DFT results

Formula	Theory	Remark	Thermodynamic threshold (T = 0 K) [eV]
gas-phase electron-impact dissociative ionization e + AlCl(OH) → Al(OH)⁺ + Cl + 2e	CCSD(T)//ωB97X-D3(BJ)	not checked against measurements	11.92
gas-phase dissociative electron attachment e⁻ + SnMe2(OH)2 → SnMe2(OH)⁻ + OH	ωB97M-V//ωB97X-D3(BJ)	not checked against measurements	2.18